Computed values

We ran r²SCAN on Gd substituting for Zn in orthorhombic MgO₂Zn (space group Pmc2₁) (ordered alloy) and found that its Bader charge of the Gd atom (defect charge +1) is 2.08 e. We ran PW6B95-D3(BJ)//ωB97X-D3(BJ) on an intermediate minimum on the potential energy surface for the gas-phase ligand exchange RuHCl(CO)₃ + AlH₃ → RuH₂(CO)₃ + AlH₂Cl (singlet, with both the reactant and the product bonds) (remark: not checked against measurements) and found that its enthalpy at 298 K relative to the separated reactants is -222.4 kJ/mol. When Zr-doped Zn₂SnO₄ (P₄₁₂₂) with 3.12% of the Zn sites substituted (7.7×10²⁰ cm⁻³) (neutral dopant in a periodic supercell, site coordinated by 6 O, undoped r2SCAN lattice parameters, site symmetry 2, without SOC) is calculated with LAK on r2SCAN geometries (remark: not checked against measurements; another form is close in energy, and other methods may prefer it), the Fermi level above the conduction band edge (undoped host with as many electrons in jellium) is 1.366 eV. We ran binary-encounter-Bethe (BEB) theory on G0W0 levels//ωB97X-D3(BJ) on gaseous MoO (name: molybdenum monoxide) (remark: not checked against measurements) and found that its total electron-impact ionization cross section at 50 eV is 7.50 Å², its total electron-impact ionization cross section at 70 eV is 7.77 Å², its total electron-impact ionization cross section at 100 eV is 7.54 Å², its total electron-impact ionization cross section at 200 eV is 6.06 Å², its total electron-impact ionization cross section at 500 eV is 3.63 Å² and its total electron-impact ionization cross section at 1000 eV is 2.22 Å².